Simulation summary

compound	space group	case	theory	remark	result
Sb2STe2	#166	-	r²SCAN+rVV10	doubtful: the gap is so narrow that the bands may be inverted	conduction-band effective mass 0.08 m₀
TaMo3Se6Te2	#8	uniaxial strain ε = +1% along [100]	HISS	-	D(E) averaged from about 0.4 eV below to about 0.4 eV above EF 0.281 states/eV per atom
Pd2AuAgSn4	#164	-	MACE-MPA-0 (machine-learned potential)	-	stiffness matrix element C44 26.90 GPa; Poisson's ratio (Voigt–Reuss–Hill average) 0.383; vL (polycrystal) 3.248 km/s; polycrystalline shear wave velocity 1.413 km/s; elastic-constant Debye temperature TD 168.9 K
RhNiPd4	#38	-	GGA-PBEsol	-	magnetization M 0.50 Bohr magnetons per atom
Pd6CuAuIn2	#2	(001) in-plane biaxial strain of -1.6%	r²SCAN	-	D(E) averaged from about 0.4 eV below to about 0.4 eV above EF 0.363 states/eV per atom; strain energy Es 7.342 meV/atom; mean in-plane stress σ∥ (positive = tensile) -4.857 GPa
Co3IrNi2	#10	-	GGA-PBEsol	-	D(E) averaged from about 0.2 eV below to about 0.2 eV above EF 1.201 states/eV per atom; spin polarisation in the vicinity of the Fermi level -51.27 %; VRH shear modulus G 134.7 GPa; isotropic Young's modulus in the Voigt–Reuss–Hill (VRH) scheme 342.9 GPa; largest atomic spin magnetic moment 1.655 Bohr magnetons; Poisson's ratio (Voigt–Reuss–Hill average) 0.273
W2Mn4GeSi	#123	-	HSE12	-	theoretical VBM–CBM gap 0.00 eV
YCl3	#59	-	mBJ	-	theoretical lowest direct bandgap 4.938 eV
HfCuSn	P63/mmc	-	r²SCAN	-	lattice constant a 4.452 Å; unit cell dimension c 6.337 Å; volumetric mass density 11.01 g/cm^3; average nearest-neighbor distance ⟨dNN⟩ 2.720 Å
Pb4STe3	#166	(0001) in-plane biaxial strain of +3%	GFN1-xTB (tight binding)	-	atomic volume 28.6 Å^3/atom
CaInSi	P63/mmc	at 2 GPa	GGA-PBEsol	-	atomic volume 21.4 Å^3/atom
Mn4C	#221	-	GGA-PBEsol	doubtful	enthalpy of formation -0.05 eV atom⁻¹